Calculated properties

Q: What does r2SCAN give for Ta at the Ba position in trigonal BaSi$_{2}$ (1 out of 9)?
A: The mean dopant–neighbour distance over the 6 closest atoms is 2.770 Å and the volumetric strain based on volume per atom is -2.142 %.